{"compound": "Rb2KUCl6", "space_group": "C2/m, #12", "method": "r2SCAN+U", "effective mass of electrons [m_e]": 0.55}
{"compound": "TmFeO3", "space_group": "Pnma, #62", "method": "r2SCAN+U", "effective mass of electrons [m_e]": 3.80}
{"compound": "Gd4CoCl5", "space_group": "C2/m, #12", "method": "r2SCAN+rVV10", "effective mass of electrons [m_e]": 2.50}
{"compound": "Pb2RuCl8", "space_group": "C2/m, #12", "method": "r2SCAN+rVV10", "effective mass of electrons [m_e]": 28.00}
{"compound": "Na5Mo2F13", "space_group": "C2/m", "method": "r2SCAN+U", "effective mass of electrons [m_e]": 12.00}
{"compound": "In2TeS4", "space_group": "I4/m, #87", "method": "r2SCAN+rVV10", "effective mass of electrons [m_e]": 0.33}
{"compound": "CsNpTe2", "space_group": "P63/mmc, #194", "method": "r2SCAN+rVV10", "effective mass of electrons [m_e]": 0.45}
{"compound": "C11H11ClN2O6S", "space_group": "P-1, #2", "method": "r2SCAN+rVV10", "effective mass of electrons [m_e]": 7.70}
{"compound": "C10H10F2O4S2", "space_group": "P-1, #2", "method": "r2SCAN+rVV10", "effective mass of electrons [m_e]": 4.70}
{"compound": "SrCrSn(PO4)3", "space_group": "R-3, #148", "method": "r2SCAN+U", "effective mass of electrons [m_e]": 2.40}
{"compound": "CaNi2RuO6", "space_group": "R3, #146", "method": "r2SCAN+U", "effective mass of electrons [m_e]": 8.20}
{"compound": "2H-MoSe2", "observed": "MoSe2 (P63/mmc): electron mass = 0.8 m_e (monolayer)", "method": "r2SCAN+rVV10", "effective mass of electrons [m_e]": 0.62}
{"compound": "YIn4Br7", "space_group": "C2/m, #12", "method": "r2SCAN+rVV10", "effective mass of electrons [m_e]": 0.83}
{"compound": "Cd(H2PO2)2", "space_group": "C2/c", "method": "r2SCAN+rVV10", "effective mass of electrons [m_e]": 2.00}
{"compound": "CsRbAs2S4", "space_group": "C2, #5", "method": "r2SCAN+rVV10", "effective mass of electrons [m_e]": 0.83}
{"compound": "Mn2(CO3)3", "space_group": "P1, #1", "method": "r2SCAN+U", "effective mass of electrons [m_e]": 2.70}
{"compound": "MgTcBr6", "space_group": "P-31m, #162", "method": "r2SCAN+rVV10", "effective mass of electrons [m_e]": 7.30}
{"compound": "KNaEuNbO5", "space_group": "P4/nmm, #129", "method": "DFT (r2SCAN)", "effective mass of electrons [m_e]": 13.00}
{"compound": "CsTlGeS3", "space_group": "P-1, #2", "method": "r2SCAN+rVV10", "effective mass of electrons [m_e]": 1.20}
{"compound": "K3La2SmTe6", "space_group": "C2/m, #12", "method": "r2SCAN+rVV10", "effective mass of electrons [m_e]": 0.55}
{"compound": "KCe2CuS4", "space_group": "Cmcm", "method": "DFT (r2SCAN)", "effective mass of electrons [m_e]": 1.00}
{"compound": "KNaHgSe2", "space_group": "P2/c, #13", "method": "r2SCAN+rVV10", "effective mass of electrons [m_e]": 0.37}
{"compound": "K2Cu2GeS4", "space_group": "P2/c, #13", "method": "DFT (r2SCAN)", "effective mass of electrons [m_e]": 0.48}
{"compound": "InSn2SbSe5", "space_group": "Cmc21, #36", "method": "r2SCAN+rVV10", "effective mass of electrons [m_e]": 0.30}